Computed values

gas-phase dissociative ionization e⁻ + HfCp2F → HfCpF⁺ + Cp + 2 e⁻ by r2SCAN-D4//ωB97X-D3(BJ) (remark: not checked against measurements) => thermochemical threshold at 0 K 10.87 eV
Cu(111) (clean surface), reaction MoOF4 → MoOF3* + F*, 0.88 nm² periodic slab model by r2SCAN+rVV10 (remark: not checked against measurements) => reaction energy before product desorption, relative to the separated reactants, with the surface annealed -0.81 eV
amorphous InGaZnO4 of low density (4.75 g/cm³), O atom (bonded to 1 Ga and 2 Zn; 3.77 Å from the defect) at an O vacancy (charge 0; the missing O was bonded to 3 In; nearest metals In at 1.7 Å, In at 1.9 Å, In at 2.0 Å, Zn at 3.1 Å and Zn at 3.4 Å) by r²SCAN (remark: such values missed their lab check; a learned potential made the glass; the sign means little, as η is near 1) => ¹⁷O C_Q 4.50 MHz, η (EFG) 0.93
dissociation of adsorbed Mo(NH$_{3}$)Br into adsorbed Mo(NH$_{3}$) and Br on Mo/N-terminated β-Mo$_{2}$N(001) by harmonic transition-state theory on r2SCAN+rVV10//rev-vdW-DF2 (remark: the same calculation in rev-vdW-DF2 missed its lab check on barriers) => log10(k$_{f}$/s⁻¹) at 200 °C 10.7, log10(k$_{f}$/s⁻¹) at 300 °C 11.1, log10(k$_{f}$/s⁻¹) at 400 °C 11.3, log10(k$_{rev}$/s⁻¹) at 300 °C, per site at unit coverages 11.6